DFT results

RuS3O9 in Cc / r2SCAN / density of states effective mass for electrons: 7.5 m_e / effective density of states for electrons at room temperature: 5.2e+20 cm^-3 / CB1–CB2 separation: 0.32 eV / m$_{h}$*: 17 m_e / hole density-of-states effective mass: 18 m_e / effective density of states for holes at room temperature: 1.9e+21 cm^-3
PbAl$_{2}$Sb$_{2}$O$_{7}$ in R32, No. 155 / r2SCAN / density of states effective mass for electrons: 3.5 m_e / effective density of states for electrons at room temperature: 1.6e+20 cm^-3 / CB1–CB2 separation: 1.00 eV / m$_{h}$*: 0.97 m_e / hole density-of-states effective mass: 0.95 m_e / effective density of states for holes at room temperature: 2.3e+19 cm^-3
1:2 ordered perovskite barium calcium niobate / r2SCAN / density of states effective mass for electrons: 1.1 m_e / effective density of states for electrons at room temperature: 2.9e+19 cm^-3 / CB1–CB2 separation: 0.08 eV / m$_{h}$*: 2.5 m_e / hole density-of-states effective mass: 6.8 m_e / effective density of states for holes at room temperature: 4.4e+20 cm^-3
Cu$_{2}$SiS$_{3}$ in Cmc2$_{1}$, No. 36 / r2SCAN / density of states effective mass for electrons: 1.5 m_e / effective density of states for electrons at room temperature: 4.8e+19 cm^-3 / CB1–CB2 separation: 0.30 eV / m$_{h}$*: 0.85 m_e / hole density-of-states effective mass: 1.3 m_e / effective density of states for holes at room temperature: 3.9e+19 cm^-3
Sr$_{3}$Ce$_{2}$PuAs$_{6}$ in C2/m, No. 12 / r²SCAN+rVV10 / density of states effective mass for electrons: 12 m_e / effective density of states for electrons at room temperature: 1e+21 cm^-3 / CB1–CB2 separation within the CBM spin channel: 0.06 eV / m$_{h}$*: 1.4 m_e / hole density-of-states effective mass: 1.4 m_e / effective density of states for holes at room temperature: 4.2e+19 cm^-3
Rb$_{4}$Y$_{3}$PuTe$_{8}$ in R-3m, No. 166 / r²SCAN+rVV10 / density of states effective mass for electrons: 8.9 m_e / effective density of states for electrons at room temperature: 6.7e+20 cm^-3 / CB1–CB2 separation within the CBM spin channel: 0.01 eV / m$_{h}$*: 0.96 m_e / hole density-of-states effective mass: 1.3 m_e / effective density of states for holes at room temperature: 3.5e+19 cm^-3
LaYNpO$_{6}$ in P-31c, No. 163 / r2SCAN / density of states effective mass for electrons: 21 m_e / effective density of states for electrons at room temperature: 2.5e+21 cm^-3 / CB1–CB2 separation within the CBM spin channel: 0.00 eV / E$_{CBM}$(opposite spin) − E$_{CBM}$: 0.08 eV / hole density-of-states effective mass: 29 m_e / effective density of states for holes at room temperature: 3.9e+21 cm^-3
Ra3SrCa2Mo2O12 in P-4m2 / r2SCAN / density of states effective mass for electrons: 2.0 m_e / effective density of states for electrons at room temperature: 7.1e+19 cm^-3 / CB1–CB2 separation: 0.01 eV / m$_{h}$*: 2.8 m_e / hole density-of-states effective mass: 9.7 m_e / effective density of states for holes at room temperature: 7.6e+20 cm^-3